Simulation summary

Calculations on CaFe2B2 (space group I4/mmm) with HSE06 yield a density of states within about 0.4 eV of the Fermi level of 0.329 states/eV per atom and a largest spin moment on one atom of 1.675 μB.
With WC, we obtain for Hf2Mn4Al3 (space group P-3m1) (spins ferromagnetic) a density of states within about 0.4 eV of the Fermi level of 0.745 states/eV per atom, a spin polarisation near the Fermi level of -57.42 % and a largest spin moment on one atom of 1.396 μB.
Calculations on Zr4PdPt3Ge4 (space group Pm) with AM05 (remark: doubtful: the average over energy may be far from the value at the Fermi level itself, and can even change the other way) yield a density of states within about 0.4 eV of the Fermi level of 0.301 states/eV per atom.
With TM, we obtain for Sc2Hf6AsP3 (space group Amm2) (with the lattice vectors of Sc2Ti6AsP3) a density of states within about 0.4 eV of the Fermi level of 0.510 states/eV per atom.
Calculations on SrNiIn (space group Pnma) (with the lattice vectors of SrPtIn) with LDA yield a density of states within about 0.4 eV of the Fermi level of 0.697 states/eV per atom.
Calculations on U2Ni3Al (space group P6_3/mmc) (uniaxial ε_[11-20] = +2.4%, ε⊥ = 0) with PBEsol yield a density of states within about 0.4 eV of the Fermi level of 1.796 states/eV per atom, a spin polarisation near the Fermi level of 21.28 %, a largest spin moment on one atom of 0.974 μB, an energy relative to the unstrained cell of 5.118 meV/atom and a uniaxial stress, positive in tension of 4.499 GPa.
With PBEsol, we obtain for ScCo2C (space group P6_222) (uniaxial ε_[1-100] = +2.4%, ε⊥ = 0) a density of states within about 0.4 eV of the Fermi level of 0.894 states/eV per atom, an energy relative to the unstrained cell of 6.001 meV/atom and a uniaxial stress, positive in tension of 7.321 GPa.
Calculations on Si5C (space group P2/m) ((001)-plane biaxial strain: -2.25%, cell clamped out of plane) with r2SCAN yield a density of states within about 0.4 eV of the Fermi level of 0.092 states/eV per atom.
Calculations on Ta8Ru3Cu5 (space group P4mm) with PBEsol yield a density of states within about 0.4 eV of the Fermi level of 0.569 states/eV per atom, a shear modulus (Hill average) of 80.16 GPa, a Young's modulus (Hill average) of 215.0 GPa, an elastic constant C11 of 369.4 GPa, an elastic constant C12 of 124.3 GPa and an elastic constant C13 of 187.3 GPa.
Calculations on Sr3Cu2Zn2As4 (space group P-3m1) with WC yield a density of states within about 0.4 eV of the Fermi level of 0.095 states/eV per atom.
Calculations on TiNbMo2S8 (space group P-6m2) (with the lattice vectors of ZrNbMo2S8) with r2SCAN+D3(BJ) yield a density of states within about 0.4 eV of the Fermi level of 0.328 states/eV per atom.
With HSE12s, we obtain for VMoB3 (space group Amm2) (Amm2 site ordering, fraction of unlike pairs = 39%) a density of states within about 0.4 eV of the Fermi level of 0.295 states/eV per atom.